clean W(110) surface, reaction C6H9* + H2 → BuCCH + H* at a full inhibitor layer of 1-hexyne (bound by BuCCH → C6H9* + ½ H2; 5.4 per nm²), 1.48 nm² cell | RPBE//r2SCAN+rVV10 (remark: r2SCAN+rVV10 missed its lab check on layers' densities and losses) | reaction energy to the adsorbed products, relative to the separated reactants: -0.82 eV | reaction energy from the separated reactants to the separated products: 0.77 eV | annealed-surface reaction energy, separated reactants to separated products: 0.55 eV | energy of desorption of the volatile product: 1.60 eV
bare Cu(111), reaction [C3H7O]* + Hf(NMe2)4 → NMe2* + [C3H7O]Hf(NMe2)3 (Hf(NMe2)4 = tetrakis(dimethylamido)hafnium) at a full inhibitor layer of isopropanol (bound by iPrOH → C3H7O* + ½ H2; 3.4 per nm²), 1.48 nm² cell | rev-vdW-DF2//r2SCAN+rVV10 (remark: not checked against measurements) | reaction energy to the adsorbed products, relative to the separated reactants: -0.68 eV | reaction energy from the separated reactants to the separated products: -0.11 eV